Calculated properties

* Hf2 O8 Si1 Ti1 [No. 119], scandium-on-titanium substitution (ScTi), 1 in every 4 substituted: DFT-PBEsol substitution energy E_sub 2.68 eV
* anti-ThCr2Si2-type La₂BiO₂, chlorine-on-oxygen substitution (ClO), 1 in every 10 substituted: DFT-PBEsol substitution energy E_sub 3.29 eV
* Mo6 Nb1 W1 [No. 123], bismuth-on-tungsten substitution (BiW), 1 in every 4 substituted: DFT-HSE06 (remark: doubtful: it includes the strain energy of another functional's geometry) substitution energy E_sub 2.30 eV
* Mo5 Ta1 W1 [No. 107], titanium-on-molybdenum substitution (TiMo) (site 1 of 5), 1 in every 25 substituted: DFT-PBEsol substitution energy E_sub 0.02 eV
* Al5 As1 N4 [No. 8], silicon-on-aluminum substitution (SiAl) (next to 4 N), 1 in every 15 substituted: WC (remark: doubtful: it includes the strain energy of another functional's geometry) substitution energy E_sub 1.43 eV
* Ruddlesden-Popper Ba₂ZrO₄, calcium-on-barium substitution (CaBa), 1 in every 10 substituted: PET-OMat-S (machine-learned potential) substitution energy E_sub 0.35 eV
* As1 S4 Sc4 [No. 87], germanium-on-arsenic substitution (GeAs), 1 in every 4 substituted: DFT-PBEsol substitution energy E_sub 1.52 eV
* Ba1 Mg1 Pt2 Zn1 [No. 119], iridium-on-platinum substitution (IrPt), 1 in every 10 substituted: DFT-PBEsol substitution energy E_sub 1.31 eV
* Sc2ZnAl3 [P63/mmc], Cu substituting for Zn, 1 in 6: r2SCAN+D3(BJ) substitution energy E_sub -0.08 eV
* 2H-tungsten ditelluride, arsenic-on-tellurium substitution (AsTe), 1 in every 16 substituted: r2SCAN+rVV10 substitution energy E_sub 0.65 eV
* L12 TaIr3 [Pm-3m], Sc substituting for Ta, 1 in 8: PET-OMat-S (machine-learned potential) substitution energy E_sub -0.18 eV
* La3RhAl3Sn2 [P31m], Ge substituting for Sn, 1 in 6: rev-vdW-DF2 (remark: doubtful: it includes the strain energy of another functional's geometry) substitution energy E_sub -0.27 eV
* ZnTe (zinc telluride), rhenium-on-zinc substitution (ReZn), 1 in every 16 substituted: WC (remark: doubtful: it includes the strain energy of another functional's geometry) substitution energy E_sub 5.30 eV
* Ga1 Mg2 N4 Sb1 [No. 31], mercury-on-gallium substitution (HgGa), 1 in every 4 substituted: DFT-PBEsol substitution energy E_sub 4.61 eV
* Pt6 Sn1 Ti1 [No. 123], lead-on-tin substitution (PbSn), 1 in every 4 substituted: DFT-HSE06 (remark: doubtful: it includes the strain energy of another functional's geometry) substitution energy E_sub 1.14 eV
* Y8CP3S4 [R-3m], Bi substituting for Y (next to 1 C, 2 P and 3 S), 1 in 16: DFT-PBEsol substitution energy E_sub 3.96 eV
* La₂Sn₂O₇ (lanthanum stannate) [No. 227], titanium-on-lanthanum substitution (TiLa), 1 in every 8 substituted: MACE-MPA-0 (machine-learned potential) substitution energy E_sub 2.27 eV
* As2 Ga1 In3 Sb2 [No. 25], bismuth-on-antimony substitution (BiSb), 1 in every 8 substituted: optB88-vdW (remark: doubtful: it includes the strain energy of another functional's geometry) substitution energy E_sub 0.41 eV
* O1 Sc1 Zr3 [No. 221], bismuth-on-scandium substitution (BiSc), 1 in every 8 substituted: DFT-HSE06 (remark: doubtful) substitution energy E_sub -0.28 eV
* C15 TiCr₂, yttrium-on-chromium substitution (YCr), 1 in every 16 substituted: r2SCAN+rVV10 substitution energy E_sub 3.70 eV
* NbCrN [P4/nmm], Co substituting for Cr, 1 in 8: DFT-PBEsol substitution energy E_sub 0.94 eV
* Hg2 S3 Se3 Zn4 [No. 1], bismuth-on-sulfur substitution (BiS) (site 2 of 3), 1 in every 6 substituted: r2SCAN+SOC (remark: doubtful: it includes the strain energy of another functional's geometry) substitution energy E_sub 2.57 eV
* Co2 In4 La3 [No. 143], mercury-on-indium substitution (HgIn) (next to 3 In and 6 La), 1 in every 12 substituted: DFT-PBEsol substitution energy E_sub -0.25 eV
* C1 Hf2 In1 Ti1 [No. 10], scandium-on-hafnium substitution (ScHf), 1 in every 12 substituted: PET-OMat-S (machine-learned potential) substitution energy E_sub -0.35 eV